Simulation summary

HfTaSe in P4/nmm, (001) facet; rVV10; surface energy 0.30 J/m²
Nb₂W₃Mo₄ in P3̄m1, (112̄2) facet; r2SCAN; surface energy 3.53 J/m²